Calculated properties

orthorhombic W₂Co₂BP (Pmn2₁, No. 31)
functional: MACE-MPA-0 (machine-learned potential)
incompressibility: 331 GPa

trigonal In₅GaP₆ (P3m1, No. 156)
functional: GFN1-xTB (tight binding)
incompressibility: 69 GPa

monoclinic B₆P₅As (Cm, No. 8)
functional: GFN1-xTB (tight binding)
incompressibility: 161 GPa

monoclinic TaNb₃As₂P₂ (Cm, No. 8)
functional: PET-OMAD-S (machine-learned potential)
incompressibility: 172 GPa

hexagonal CoCu (P-6m2, No. 187)
functional: DFT (PBEsol)
incompressibility: 203 GPa

cubic ordered CaTe₀.₇₅Se₀.₂₅ (Pm-3m, No. 221)
functional: PET-OMat-S (machine-learned potential)
incompressibility: 37 GPa

cubic ordered Sr₀.₈₇₅Ca₀.₁₂₅ (Fm-3m, No. 225)
functional: MACE-MPA-0 (machine-learned potential)
incompressibility: 13 GPa

K4Ag2AsP (Amm2)
functional: DFT (PBE)
incompressibility: 21 GPa

rhombohedral Sn₃Si₄ (R3m, No. 160)
functional: MACE-MPA-0 (machine-learned potential)
incompressibility: 69 GPa

hexagonal TiNbN₂ (P-6m2, No. 187)
functional: MACE-MPA-0 (machine-learned potential)
incompressibility: 326 GPa

orthorhombic SnGeSi₄ (Imm2, No. 44)
functional: PET-OMat-S (machine-learned potential)
incompressibility: 70 GPa

rhombohedral TaSiC₂ (R3m, No. 160)
functional: MACE-MPA-0 (machine-learned potential)
incompressibility: 166 GPa

monoclinic Mg₃Zn₃S₂Se₃Te (Pm, No. 6)
functional: MACE-MPA-0 (machine-learned potential)
incompressibility: 49 GPa

triclinic PbGeBi₂Te₅ (P1, No. 1)
functional: PET-OMAD-S (machine-learned potential)
incompressibility: 29 GPa

trigonal ordered HfS₀.₅Se₁.₅ (P-3m1, No. 164)
functional: PET-OMat-S+D3(BJ) (machine-learned potential)
incompressibility: 38 GPa

monoclinic BaSrRh₄Ge₄ (C2/m, No. 12)
functional: DFT (PBEsol)
incompressibility: 83 GPa

MgAl7 (P-6m2)
functional: MEAM (force field)
incompressibility: 69 GPa

cubic ordered Sr₀.₇₅Ca₀.₂₅Se (Pm-3m, No. 221)
functional: DFT (PBEsol)
incompressibility: 47 GPa

monoclinic ZrSnS₄ (P2/m, No. 10)
functional: PBE+D3(BJ)
incompressibility: 37 GPa

monoclinic TiVSi₄ (P2₁/m, No. 11)
functional: PET-OMat-S (machine-learned potential)
incompressibility: 141 GPa

tetragonal SnPbF₄ (P4/mmm, No. 123)
functional: PET-MAD-S 1.6 (machine-learned potential)
incompressibility: 76 GPa

orthorhombic SrZrAg₂Ga₂ (Imm2, No. 44)
functional: MACE-MPA-0 (machine-learned potential)
incompressibility: 64 GPa

monoclinic Si₃Ge₂Sn (Cm, No. 8)
functional: DFT (PBEsol)
incompressibility: 74 GPa

Fe3Co2Pd (Cmmm)
functional: EAM (force field)
remark: doubtful: it relaxed to a cell whose proportions differ from the given one's by over 8%
incompressibility: 184 GPa

hexagonal MoPI (P6₃mc, No. 186)
functional: DFT-LDA
incompressibility: 74 GPa

C (Fd-3m)
functional: DFT (PBEsol)
incompressibility: 451 GPa
experimental value: bulk modulus 443 GPa (diamond, 298 K)

cubic ordered Si₀.₁₂₅Ge₀.₈₇₅ (P-43m, No. 215)
functional: DFT (PBEsol)
incompressibility: 72 GPa

PtNi2Cu2Al5 (P3m1)
functional: EAM (force field)
incompressibility: 85 GPa

orthorhombic Co₂Ni₂Cu (Immm, No. 71)
functional: MACE-MPA-0 (machine-learned potential)
incompressibility: 188 GPa

AlGa3P4 (P-43m)
functional: GFN1-xTB (tight binding)
incompressibility: 70 GPa

rhombohedral GaAlNP (R3m, No. 160)
functional: MACE-MPA-0 (machine-learned potential)
incompressibility: 88 GPa

Fe3W (Fm-3m)
functional: MACE-MPA-0 (machine-learned potential)
incompressibility: 213 GPa